With r²SCAN, we obtain for dissolved Ir in W in Im-3m (remark: this method missed its lab check on differences between solutes) an equilibrium activation energy of diffusion by vacancies, from its most stable site of 4.67 eV.

Calculations on Sb impurity in Re in P6$_{3}$/mmc with optB86b-vdW on r²SCAN geometries (remark: the same calculation in r2SCAN missed its lab check on differences between solutes) yield an equilibrium activation energy of diffusion by vacancies, from its most stable site of 4.73 eV.

Calculations on Ir impurity in Ru in P6$_{3}$/mmc with RPBE on r²SCAN geometries (remark: the same calculation in r2SCAN missed its lab check on differences between solutes) yield an equilibrium activation energy of diffusion by vacancies, from its most stable site of 4.91 eV.

Calculations on Fe impurity in Os in P6$_{3}$/mmc with r²SCAN (remark: this method missed its lab check on differences between solutes) yield an equilibrium activation energy of diffusion by vacancies, from its most stable site of 6.04 eV.